Computed values

| compound | symmetry | case | theory | remark | result |
|---|---|---|---|---|---|
| Zr7NbMo | R3 | (2-1-13)-oriented surface | r2SCAN | - | surface energy 1.7 J/m² |
| La3BiThO4Te | P4/nmm | temperature: 300 | HSE06 | - | lattice thermal conductivity in its best direction at 300 K by the Boltzmann equation in HSE06 7.39 W/(m K); mean lattice thermal conductivity with one isotope of each element at 300 K by the Boltzmann equation in HSE06 5.61 W/(m K); share of the heat-carrying phonons' scattering that is by four-phonon collisions at 300 K by the Boltzmann equation in HSE06 8.6 %; free path beyond which half of the heat is carried at 300 K by the Boltzmann equation in HSE06 19.3 nm; lattice thermal conductivity along a at 300 K by the Boltzmann equation in HSE06 7.39 W/(m K); lattice thermal conductivity along b at 300 K by the Boltzmann equation in HSE06 7.39 W/(m K) |
| Pt4Ge3SiTe4 | R3 | - | r2SCAN+rVV10 | - | density 10.46 g/cm³; energy above competing phases 34 meV/atom; cohesive energy 4.79 eV/atom |
| Y3InCN | P6_3mc | - | r2SCAN | - | density 5.61 g/cm³; energy above competing phases 89 meV/atom; cohesive energy 5.51 eV/atom; states at Fermi level 0.38 per eV per atom |
| rocksalt RbH | - | - | r2SCAN | - | calculated Kane energy of the transition across the least direct gap 2.21 eV |
| CaPb5 | Cmmm | (131)-oriented surface | r2SCAN | - | surface energy 0.4 J/m² |
| Tl2InGaTe4 | P4/nbm | temperature: 300 | r2SCAN+rVV10 | - | lattice thermal conductivity in its best direction at 300 K by the Boltzmann equation in r2SCAN 0.75 W/(m K); mean lattice thermal conductivity with one isotope of each element at 300 K by the Boltzmann equation in r2SCAN 0.42 W/(m K); share of the heat-carrying phonons' scattering that is by four-phonon collisions at 300 K by the Boltzmann equation in r2SCAN 30.6 %; free path beyond which half of the heat is carried at 300 K by the Boltzmann equation in r2SCAN 3.3 nm; lattice thermal conductivity along a at 300 K by the Boltzmann equation in r2SCAN 0.24 W/(m K); lattice thermal conductivity along b at 300 K by the Boltzmann equation in r2SCAN 0.24 W/(m K) |
| Hf4AsN4Cl2 | R-3m | - | r2SCAN+rVV10 | - | shear modulus 32 GPa; Young's modulus 85 GPa |
| PtGe2 | Fm-3m | wavelength: 830, thickness: 10 | r2SCAN | - | least plasma energy over polarisations 6.23 eV; ratio of the second-greatest to the greatest of the three principal plasma energies 1; reflectance at 830 nm 59 %; plasmonic quality −ε1/ε2 at 830 nm 0.16; lightness L* 78; redness a* -2 |
| Ba5Nb2O9 | I4/mmm | - | r2SCAN | - | volume 17 Å³ per atom |
| WSeS | P-6m2 | temperature: 300 | Boltzmann equation in the hybrid HSE06+D3 | relaxed again to a volume 9% smaller than its try's | mean lattice thermal conductivity at 300 K by the Boltzmann equation in HSE06 78.31 W/(m K); lattice thermal conductivity in its worst direction at 300 K by the Boltzmann equation in HSE06 3.73 W/(m K); ratio of the best direction's lattice thermal conductivity to the worst's at 300 K by the Boltzmann equation in HSE06 31.00; mean width of the phonons, as a share of their frequency, at 300 K by the Boltzmann equation in HSE06 0.10 %; share of the lattice thermal conductivity that is tunnelling between modes at 300 K by the Boltzmann equation in HSE06 0.00 % |
| alpha-Si3N4 | - | - | r2SCAN with the gap of HSE06, with independent particles | - | film's extinction coefficient k at 193 nm 0.01; film's refractive index n at 193 nm 2.36 |
| RbLuF4 | P2_1/c | - | r2SCAN | - | shear modulus 19 GPa; Young's modulus 47 GPa |
| NaCaIn4N4 | P2/m | (001) surface | r2SCAN+rVV10 | - | work function 3.9 eV |
| TlTaO3 | C2/m | (001)-oriented surface | r2SCAN | may be polar | surface energy 0.8 J/m² |
| Na3LiPd2C8 | Pm | - | HSE06 | - | energy of formation 0.3 eV per atom |